{"compound": "In4N2PAs", "space_group": "P3m1", "method": "revTPSS", "remark": "doubtful: it includes the strain energy of another functional's geometry", "formation enthalpy [eV/atom]": 0.17}
{"compound": "Mg3Al", "space_group": "I4/mmm", "method": "PET-OMAD-S (machine-learned potential)", "formation enthalpy [eV/atom]": 0.02}
{"compound": "YPd2", "space_group": "Fd-3m", "method": "TPSS", "formation enthalpy [eV/atom]": -0.79}
{"compound": "SnZn4Se2Te3", "space_group": "R3m", "method": "PET-MAD-S 1.6 (machine-learned potential)", "remark": "doubtful: it relaxed to a cell whose proportions differ from the given one's by over 8%", "formation enthalpy [eV/atom]": -0.41}
{"compound": "Mg2SbN3", "space_group": "C2/c", "method": "SG4", "formation enthalpy [eV/atom]": -0.39}
{"compound": "Ba4Mg3Cd", "space_group": "P4/mmm", "method": "DFT (PBEsol)", "formation enthalpy [eV/atom]": -0.13}
{"compound": "cassiterite (SnO2)", "method": "SevenNet-0 (machine-learned potential)", "formation enthalpy [eV/atom]": -1.69, "measured": "formation enthalpy = -580.7 kJ/mol, or -2.006 eV/atom (tetragonal, 298 K)"}
{"compound": "Hg2Mg5S4Se3", "space_group": "R3m", "method": "hybrid DFT (HSE06)", "remark": "doubtful: it includes the strain energy of another functional's geometry", "formation enthalpy [eV/atom]": -1.12}
{"compound": "CaV2S4", "space_group": "Pnma", "method": "DFT (PBEsol)", "formation enthalpy [eV/atom]": -1.29}
{"compound": "LiMgPtBi", "space_group": "F-43m", "method": "rMS-RPBEl", "formation enthalpy [eV/atom]": -0.50}
{"compound": "Mn3CoSn4", "space_group": "P4/mmm", "method": "DFT (r2SCAN)", "formation enthalpy [eV/atom]": 0.16}
{"compound": "Mg4Pt2PdAg", "space_group": "R-3m", "method": "PET-OMat-S (machine-learned potential)", "formation enthalpy [eV/atom]": -0.68}
{"compound": "Sr5La", "space_group": "P4/mmm", "method": "r2SCAN-L", "formation enthalpy [eV/atom]": 0.07}
{"compound": "Ti5Se6", "space_group": "R-3m", "method": "vdW-DF2", "formation enthalpy [eV/atom]": -0.86}
{"compound": "Co4Ni3Al", "space_group": "P2/m", "method": "DFT (PBEsol)", "formation enthalpy [eV/atom]": -0.11}
{"compound": "ScVCu4Ga2", "space_group": "P4/mmm", "method": "DFT (PBEsol)", "remark": "not the ground state", "formation enthalpy [eV/atom]": -0.07}
{"compound": "Ti3Se5Te", "space_group": "R3", "method": "SevenNet-l3i5 (machine-learned potential)", "remark": "doubtful: it includes the strain energy of another functional's geometry", "formation enthalpy [eV/atom]": -1.06}
{"compound": "YPd5Al4", "space_group": "P4/mmm", "method": "r2SCAN+SOC", "formation enthalpy [eV/atom]": -0.88}
{"compound": "Ba3CaHf2Se8", "space_group": "P-3m1", "method": "DFT (PBEsol)", "formation enthalpy [eV/atom]": -1.55}
{"compound": "Fe3MnPtNi7", "space_group": "Pmmm", "method": "hybrid DFT (HSE06)", "formation enthalpy [eV/atom]": -0.31}
{"compound": "Sn3In2Se6", "space_group": "P-31m", "method": "MACE-MPA-0 (machine-learned potential)", "formation enthalpy [eV/atom]": -0.42}
{"compound": "Cs2CaClI3", "space_group": "Immm", "method": "DFT (PBEsol)", "formation enthalpy [eV/atom]": -1.90}
{"compound": "PdAg2CuIn2", "space_group": "P3m1", "method": "SevenNet-0 (machine-learned potential)", "formation enthalpy [eV/atom]": -0.12}
{"compound": "Ti3Mo", "space_group": "Cmcm", "method": "PET-MAD-S 1.6 (machine-learned potential)", "remark": "doubtful: it relaxed to a cell whose proportions differ from the given one's by over 8%", "formation enthalpy [eV/atom]": -0.06}
{"compound": "Na3TaSe4", "space_group": "I-42m", "method": "AM05", "remark": "doubtful: it includes the strain energy of another functional's geometry", "formation enthalpy [eV/atom]": -0.89}
{"compound": "CaZnAs", "space_group": "C2/m", "method": "PBEsol+D3", "formation enthalpy [eV/atom]": -0.78}
{"compound": "SnC", "space_group": "P-6m2", "method": "WC", "remark": "doubtful: it includes the strain energy of another functional's geometry", "formation enthalpy [eV/atom]": 1.58}
{"compound": "Pd4NiCoSn2", "space_group": "Pmmm", "method": "DFT (r2SCAN)", "formation enthalpy [eV/atom]": -0.29}
{"compound": "In3Al3S2Te4", "space_group": "Cm", "method": "MACE-MPA-0+D3(BJ) (machine-learned potential)", "formation enthalpy [eV/atom]": -0.38}
{"compound": "MgNiAgIn", "space_group": "P-42m", "method": "MACE-MPA-0 (machine-learned potential)", "formation enthalpy [eV/atom]": -0.14}
{"compound": "Mo4Co3Ir3", "space_group": "P3m1", "method": "DFT (PBEsol)", "formation enthalpy [eV/atom]": 0.09}
{"compound": "Mg3Zn5S8", "space_group": "R3m", "method": "DFT (r2SCAN)", "formation enthalpy [eV/atom]": -1.22}